First-principles data

Ba2ZrSnO6 in P4/mmm by rSCAN → orientationally averaged effective hole mass (harmonic average) 1.264 m₀
NbVO5 in Cm, +3% biaxial strain in the (001) plane, other dimensions held by rev-vdW-DF2 → orientationally averaged effective hole mass (harmonic average) 2.319 m₀